First-principles data

A Zn atom (bonded to 4 O at 1.86 to 2.12 Å) in InGaZnO4 in the amorphous state (melt-quench model no. 1, without defects) was studied in r²SCAN with semicore states (remark: such values missed their lab check; a learned potential made the glass), where its quadrupole coupling C_Q of ⁶⁷Zn equals -26.9 MHz.